DFT results

WC gives Ta4Re2MoIr in Pmmm (remark: doubtful: it includes the strain energy of another functional's geometry) an energy of mixing from Ta4Mo3Ir and Ta4Re3Ir in the Pmmm structure of -17.12 meV/atom.
r2SCAN gives the (101̄0) surface plane of IrBaO₃ in P6₃mc (14.8 Å thick film) (remark: doubtful: the cells may differ in a second way, such as a distortion that only some of them made, so their differences needn't come from the stated change) a density of states within about 0.2 eV of the Fermi level of 0.476 states/eV per atom.